Calculated properties

With DD-PBE0, we obtain for interstitial H in amorphous Sn-Zn oxide (Sn:Zn = 1:1) (155-atom sample no. 4, Fermi level at the conduction band minimum, against ½H2) (remark: a learned potential made the glass; the activation energy is too high, to judge by measurements on In-Ga-Zn oxides) an E_f + E_m (lowest formation energy, long-range migration barrier), q = +1 of 0.33 eV.

Calculations on interstitial H in amorphous In-Ga-Zn oxide (In:Ga:Zn = 4:1:1) (174-atom sample no. 7, Fermi level at the conduction band minimum, against ½H2) with DFT-r2SCAN (remark: a learned potential made the glass; the activation energy is too high, to judge by measurements; corrected for the glass's own relaxation) yield an E_f + E_m (lowest formation energy, long-range migration barrier), q = +1 of -0.42 eV.

With DD-PBE0, we obtain for interstitial H in amorphous In-Sn-Zn oxide (In:Sn:Zn = 3:1:2) (145-atom sample no. 6, Fermi level at the conduction band minimum, against ½H2) (remark: a learned potential made the glass; the activation energy is too high, to judge by measurements on In-Ga-Zn oxides) an E_f + E_m (lowest formation energy, long-range migration barrier), q = +1 of 0.29 eV.

With HISS, we obtain for interstitial H in amorphous In-Zn oxide (In:Zn = 1:2) (156-atom sample no. 6, Fermi level at the conduction band minimum, against ½H2) (remark: a learned potential made the glass; the activation energy is too high, to judge by measurements) an E_f + E_m (lowest formation energy, long-range migration barrier), q = +1 of 0.46 eV.

Calculations on interstitial H in amorphous InGaZnO4 (168-atom sample no. 6, Fermi level at the conduction band minimum, against ½H2) with DFT-r2SCAN (remark: a learned potential made the glass; the activation energy is too high, to judge by measurements) yield an E_f + E_m (lowest formation energy, long-range migration barrier), q = +1 of 0.20 eV.

With HSE06 (relaxed in HSE06), we obtain for a-In-Ga-O (In:Ga = 3:1) containing an H_i defect (180-atom model no. 2, E_F = E_CBM, chemical potential from ½H2) (remark: a learned potential made the glass; the activation energy is too high, to judge by measurements) an E_f + E_m (lowest formation energy, long-range migration barrier), q = +1 of -0.05 eV.

With HISS, we obtain for a-In-W-O (In:W = 5:1) containing an H_i defect (165-atom model no. 1, E_F = E_CBM, chemical potential from ½H2) (remark: a learned potential made the glass; the activation energy is too high, to judge by measurements on In-Ga-Zn oxides) an E_f + E_m (lowest formation energy, long-range migration barrier), q = +1 of 0.65 eV.

With DFT-r2SCAN, we obtain for a-In-W-O (In:W = 14:1) containing an H_i defect (156-atom model no. 2, E_F = E_CBM, chemical potential from ½H2) (remark: a learned potential made the glass; the activation energy is too high, to judge by measurements on In-Ga-Zn oxides) an E_f + E_m (lowest formation energy, long-range migration barrier), q = +1 of -0.21 eV.

With DFT-HSE06, we obtain for a-In-Mg-O (In:Mg = 5:1) containing an H_i defect (145-atom model no. 2, E_F = E_CBM, chemical potential from ½H2) (remark: a learned potential made the glass; the activation energy is too high, to judge by measurements on In-Ga-Zn oxides) an E_f + E_m (lowest formation energy, long-range migration barrier), q = +1 of -0.04 eV.

Calculations on H at an interstitial site in amorphous In-Ga-Zn oxide (In:Ga:Zn = 1:1:4 at. ratio) (156-atom model no. 1, E_F = E_CBM, chemical potential from ½H2) with DFT-r2SCAN (remark: a learned potential made the glass; the activation energy is too high, to judge by measurements) yield an E_f + E_m (lowest formation energy, long-range migration barrier), q = +1 of -0.01 eV.

Calculations on H at an interstitial site in amorphous In-Ga-Zn oxide (In:Ga:Zn = 1:2:1 at. ratio) (171-atom model no. 3, E_F = E_CBM, chemical potential from ½H2) with DFT-HSE06 (remark: a learned potential made the glass; the activation energy is too high, to judge by measurements) yield an E_f + E_m (lowest formation energy, long-range migration barrier), q = +1 of 0.48 eV.

Calculations on interstitial H in amorphous In-Sn oxide (In:Sn = 5:1) (155-atom sample no. 6, Fermi level at the conduction band minimum, against ½H2) with DFT-r2SCAN (remark: a learned potential made the glass; the activation energy is too high, to judge by measurements on In-Ga-Zn oxides) yield an E_f + E_m (lowest formation energy, long-range migration barrier), q = +1 of -0.54 eV.